mBEEF run on Hf3Ge3N8 (R-3m) finished: mean electron mass = 0.53 electron masses